Calculated properties

Within r²SCAN, for the best-conducting or the mean polarisation, La₃Ta₂N₆ in #139 is found to have an energy of the lowest plasmon for the best-conducting or the mean polarisation of 1.19 eV.

Within r²SCAN, for the best-conducting or the mean polarisation, Zr₃₂C₃₁ in #221 (remark: above a zero of ε1 at 0.83 eV that is too damped to count) is found to have an energy of the lowest plasmon for the best-conducting or the mean polarisation of 16.00 eV.

ScTi₂N in #65 was studied in r²SCAN, for the best-conducting or the mean polarisation (remark: above a zero of ε1 at 0.86 eV that is too damped to count), where its energy of the lowest plasmon for the best-conducting or the mean polarisation equals 13.74 eV.

Within r²SCAN, for the best-conducting or the mean polarisation, Hf₆NiAl₂ in #189 (remark: above a zero of ε1 at 1.72 eV that is too damped to count) is found to have an energy of the lowest plasmon for the best-conducting or the mean polarisation of 16.66 eV.

Within r²SCAN+rVV10, for the best-conducting or the mean polarisation, Ag₂TeS₂ in #12 (remark: above a zero of ε1 at 0.68 eV that is too damped to count) is found to have an energy of the lowest plasmon for the best-conducting or the mean polarisation of 14.16 eV.

ordered ScIn₁.₅Al₀.₅ in #65 was studied in r²SCAN, for the best-conducting or the mean polarisation (remark: above a zero of ε1 at 1.13 eV that is too damped to count), where its energy of the lowest plasmon for the best-conducting or the mean polarisation equals 12.95 eV.

ThMn₂Ge₂ in #139 was studied in r²SCAN, for the best-conducting or the mean polarisation (remark: above a zero of ε1 at 0.39 eV that is too damped to count), where its energy of the lowest plasmon for the best-conducting or the mean polarisation equals 15.69 eV.

Within r²SCAN, for the best-conducting or the mean polarisation, Th₂OsBr₂ in #166 (remark: above a zero of ε1 at 0.27 eV that is too damped to count) is found to have an energy of the lowest plasmon for the best-conducting or the mean polarisation of 10.91 eV.

Within r²SCAN, for the best-conducting or the mean polarisation, Ba3Ti3O8 in C2/m (remark: above a zero of ε1 at 0.87 eV that is too damped to count) is found to have an energy of the lowest plasmon for the best-conducting or the mean polarisation of 13.03 eV.

TmZn3 in Pnma was studied in r²SCAN, for the best-conducting or the mean polarisation (remark: above a zero of ε1 at 0.88 eV that is too damped to count), where its energy of the lowest plasmon for the best-conducting or the mean polarisation equals 13.76 eV.

La₅GaSn₂ in #140 was studied in r²SCAN, for the best-conducting or the mean polarisation (remark: above a zero of ε1 at 0.71 eV that is too damped to count), where its energy of the lowest plasmon for the best-conducting or the mean polarisation equals 12.15 eV.

Y2W2O7 in R3m was studied in r²SCAN, for the best-conducting or the mean polarisation (remark: above a zero of ε1 at 1.12 eV that is too damped to count), where its energy of the lowest plasmon for the best-conducting or the mean polarisation equals 14.23 eV.

Within r²SCAN, for the best-conducting or the mean polarisation, BaMg5Au3 in Cmcm is found to have an energy of the lowest plasmon for the best-conducting or the mean polarisation of 8.42 eV.

Within r²SCAN, for the best-conducting or the mean polarisation, TiTa₃ in #225 (remark: above a zero of ε1 at 2.08 eV that is too damped to count) is found to have an energy of the lowest plasmon for the best-conducting or the mean polarisation of 13.82 eV.

Ni7B3 in P63mc (wavelength: 633, thickness: 10) was studied in r²SCAN, for the best-conducting or the mean polarisation (remark: above a zero of ε1 at 2.80 eV that is too damped to count), where its energy of the lowest plasmon for the best-conducting or the mean polarisation equals 15.57 eV.

Within r²SCAN, for the best-conducting or the mean polarisation, FeSn₄ in #123 (remark: above a zero of ε1 at 0.76 eV that is too damped to count) is found to have an energy of the lowest plasmon for the best-conducting or the mean polarisation of 13.97 eV.

Within r²SCAN, for the best-conducting or the mean polarisation, Pd₃Zn₅ in #123 is found to have an energy of the lowest plasmon for the best-conducting or the mean polarisation of 12.33 eV.

Sr₂Au₃Bi in #69 was studied in r²SCAN, for the best-conducting or the mean polarisation (remark: above a zero of ε1 at 0.55 eV that is too damped to count), where its energy of the lowest plasmon for the best-conducting or the mean polarisation equals 9.09 eV.

perovskite SrVO₃ was studied in r²SCAN, for the best-conducting or the mean polarisation, where its energy of the lowest plasmon for the best-conducting or the mean polarisation equals 1.36 eV.

Ir₃Te₂Se₆ in #148 was studied in r²SCAN, for the best-conducting or the mean polarisation (remark: above a zero of ε1 at 0.62 eV that is too damped to count), where its energy of the lowest plasmon for the best-conducting or the mean polarisation equals 21.50 eV.

Within r²SCAN, for the best-conducting or the mean polarisation, DyCuGa₃ in #119 (remark: above a zero of ε1 at 0.89 eV that is too damped to count) is found to have an energy of the lowest plasmon for the best-conducting or the mean polarisation of 14.65 eV.

Nb₂CuAl₃ in #166 was studied in r²SCAN, for the best-conducting or the mean polarisation (remark: above a zero of ε1 at 0.18 eV that is too damped to count), where its energy of the lowest plasmon for the best-conducting or the mean polarisation equals 18.63 eV.

Within r²SCAN, for the best-conducting or the mean polarisation, Cr₂Mn₃Ga in #164 (remark: above a zero of ε1 at 1.91 eV that is too damped to count) is found to have an energy of the lowest plasmon for the best-conducting or the mean polarisation of 14.96 eV.

Within r²SCAN, for the best-conducting or the mean polarisation, Ca₄Au₅Ge₃ in #8 (remark: above a zero of ε1 at 0.73 eV that is too damped to count) is found to have an energy of the lowest plasmon for the best-conducting or the mean polarisation of 12.40 eV.

Within r²SCAN, for the best-conducting or the mean polarisation, Y12MgNi6 in Im-3 (remark: above a zero of ε1 at 0.40 eV that is too damped to count) is found to have an energy of the lowest plasmon for the best-conducting or the mean polarisation of 12.66 eV.

Within r²SCAN, for the best-conducting or the mean polarisation, Nb5SiB2 in I4/mcm (remark: above a zero of ε1 at 0.47 eV that is too damped to count) is found to have an energy of the lowest plasmon for the best-conducting or the mean polarisation of 21.49 eV.

Within r²SCAN, for the best-conducting or the mean polarisation, ScTi₂N₂ in #166 (remark: above a zero of ε1 at 0.81 eV that is too damped to count) is found to have an energy of the lowest plasmon for the best-conducting or the mean polarisation of 9.60 eV.

Zr₂SiSb₃ in #11 was studied in r²SCAN, for the best-conducting or the mean polarisation (remark: above a zero of ε1 at 0.73 eV that is too damped to count), where its energy of the lowest plasmon for the best-conducting or the mean polarisation equals 16.94 eV.

Ca3Ni2Sn7 in Cmmm (wavelength: 2000, thickness: 10) was studied in r²SCAN+rVV10, for the best-conducting or the mean polarisation (remark: above a zero of ε1 at 2.21 eV that is too damped to count), where its energy of the lowest plasmon for the best-conducting or the mean polarisation equals 13.43 eV.

Sc₃VO in #123 was studied in r²SCAN, for the best-conducting or the mean polarisation (remark: above a zero of ε1 at 0.32 eV that is too damped to count), where its energy of the lowest plasmon for the best-conducting or the mean polarisation equals 8.42 eV.

Y₃C₂ in #164 was studied in r²SCAN, for the best-conducting or the mean polarisation (remark: above a zero of ε1 at 0.60 eV that is too damped to count), where its energy of the lowest plasmon for the best-conducting or the mean polarisation equals 12.46 eV.

HoSe2 in P4/nmm was studied in r²SCAN+rVV10, for the best-conducting or the mean polarisation (remark: above a zero of ε1 at 2.36 eV that is too damped to count), where its energy of the lowest plasmon for the best-conducting or the mean polarisation equals 18.36 eV.